First-principles data

1. bare (101̄0) facet of AlN, band of the antisymmetric Al-N stretch of N bonded to three Al and Si (mixed with the Si-C stretch of CH3 bonded to Al and Si; the lower in wavenumber of 2 such; one mode per cell) at the reacting site after the step SiMe3(NMe2) → SiMe3* + NMe2*, in-plane cell area of 0.9 nm²: PBEsol (remark: not checked against measurements; the product may have lower forms; rough, from few k-points) infrared intensity (per cell, summed over both in-plane directions) 270 km/mol
2. InP (space group F4̄3m, #216), recoiling P atom, 4-fold coordinated by In, 144 atoms in the cell, 0 K, knock-on direction ≈3° from [111] and 68° from an outward bond vector, In atom 4.4 Å ahead and 2.2 Å off that line, one run with recoil energy 9.09 eV: PBEsol on r2SCAN geometries (remark: not checked against measurements) energy stored in the relaxed damage 4.60 eV
3. Q³ α-cristobalite SiO₂(101) surface (4.9 SiOH nm⁻²), band of the antisymmetric Hf-Cl stretch of Cl bonded to Hf (one mode per cell) at the reacting site after the step Y-O-H* + HfCl4 → Y-O-HfCl3* + HCl (earlier: YCp3 binds at O-H and loses Cp as CpH, then H2O replaces the grafted group's Cp with OH, releasing CpH (twice)), in-plane cell area of 1.6 nm²: rev-vdW-DF2 (remark: one OH had gained or lost an atom beforehand, which the equation doesn't show; the product may have lower forms) mean length of the stretching bonds 2.373 Å
4. F at the coincidence interface of Cu(111) with Al-terminated α-Al2O3(0001), most stable site, one solute atom per 0.72 nm², matched at 13:4 surface cells, rotated by 13.9°, Al2O3 strained by -4.2% and -4.2%: r2SCAN (remark: an idealized interface, with no sites tried inside the Al2O3) shortest F-Al distance from the solute 1.71 Å, shortest F-Cu distance from the solute 2.02 Å, Bader charge of the F solute -0.88 e, Voronoi volume of the F solute 12.0 Å³
5. InGaZnO4 (R3m) with Sb on 6.25% of the Ga sites (7.7×10²⁰ cm⁻³), crystal with Ga and Zn in separate layers, periodic array of neutral dopants, at the undoped r2SCAN lattice, site symmetry 3m, no spin-orbit coupling: TASK on r2SCAN geometries (remark: not checked against measurements; another form is close in energy, and other methods may prefer it; the conduction band edge is ill-defined) shift on doping of the lowest level into which the conduction band edge splits -0.953 eV, spectral weight of the lowest level into which the conduction band edge splits 43 %, shift on doping of the second-lowest level into which the conduction band edge splits 0.471 eV, spectral weight of the second-lowest level into which the conduction band edge splits 56 %
6. monoclinic ZrO₂, O-site Cl neighboring Zr-site La, charge 0, on the O site with 3 Zr at 2.05 to 2.16 Å, atom: Cl with 3 Zr at 2.46 to 3.00 Å, 10 O at 2.60 to 3.13 Å and 1 La at 2.80 Å, part of the defect: PBEsol ΔSCF on r2SCAN geometries (remark: such values missed their lab check, which had only other elements) core-level Cl 2p binding-energy shift (relative to Cl on O's site at charge +1) -0.28 eV
7. m-HfO₂, O-site C neighboring Hf-site Sn, charge +1, spin 1/2, on the O site with 3 Hf at a mean 2.08 Å, about C1 symmetry, nucleus: O with 4 Hf at 2.11 to 2.25 Å, 2.7 Å from the atom with the most spin: r2SCAN on HSE06 geometries (remark: this charge is never the stable one; in a test radical the isotropic part was over 25% off the all-electron value) isotropic ¹⁷O hyperfine coupling a -10.9 MHz, axial ¹⁷O hyperfine coupling b (A∥ = a + 2b) -3.20 MHz
8. amorphous In-Ga-Zn-O (In:Ga:Zn = 1:2:1), O atom (bonded to 2 Ga and 1 Zn; 2.76 Å from the defect) at an O vacancy holding one H (charge -1; as H on metal; the missing O was bonded to 1 In, 1 Ga and 1 Zn; nearest metals In at 1.6 Å, Zn at 1.9 Å, Ga at 2.1 Å, Ga at 3.1 Å and Ga at 3.3 Å): r2SCAN (remark: not checked against measurements; a learned potential made the glass; it may ionize in a larger cell; metals trap two of the electrons, and in HSE06 such forms are almost never as stable as charge +1; includes a lasting rearrangement of the glass; without the cell's charged background, about 0.2 eV higher per unit of positive charge; with the core hole its sign may differ) initial-state O 1s binding-energy shift (relative to its element's mean in the defect-free film) 0.24 eV, initial-state O 1s binding-energy shift (relative to the same atom without the defect) 0.08 eV